Computed values

formula & case & functional & remark & final-state relaxation term in BE(N 1s) − BE(substrate N 1s) [eV] \\
\hline
AlN(0001) with 75% NH2 and 25% NH3 on the top-layer Al sites & surface N atom (bonded to 3 H and Al; donating an H bond to Br, donating 2 H bonds to N; 0.1 Å below the adsorbate-free surface's top heavy atom) beside reacted HBr (split into Br (with no bond to the surface) and H (on N)), surface concentration Γ = 1.00 nm⁻² & r2SCAN ΔSCF on r2SCAN+rVV10 geometries & its lab check passed, but had no case like this; the slab has an unscreened polarization field; other products may be lower & 1.04 \\